{"formula": "lattice diffusion of Mo in Mo", "xc": "rev-vdW-DF2", "remark": "the same calculation in r2SCAN missed its lab check", "migration barrier of the Mo vacancy [eV]": 1.19, "migration barrier of the Mo self-interstitial [eV]": -0.01}
{"formula": "hexagonal indium nitride (InN)", "sg": "P6_3mc", "case": "I2-type BSF on (0001), under 3% tensile strain along the plane's normal, counting the work against that constant stress", "xc": "HSE06 on r2SCAN geometries", "step in an electron's potential energy across the fault (going towards the cation face) [eV]": -0.161}
{"formula": "gas-phase reaction GaHI2 → GaHI + I", "xc": "PBE0-D3(BJ)", "remark": "not checked against measurements", "bond dissociation enthalpy at 298 K [kJ/mol]": 289.7, "reaction entropy at 298 K and 1 bar [J/(mol K)]": 134}
{"formula": "an isolated pair of neutral He and N atoms", "case": "lowest electronic state found, classical scattering by the repulsive part of the potential, He striking N at rest, by laboratory energy", "xc": "scalar-relativistic r2SCAN", "remark": "not checked against measurements", "nuclear stopping cross section (at 129 eV) [eV Å²]": 25.4, "nuclear stopping cross section (at 386 eV) [eV Å²]": 33.9, "nuclear stopping cross section (at 1286 eV) [eV Å²]": 33.7, "nuclear stopping cross section (at 3857 eV) [eV Å²]": 24.6}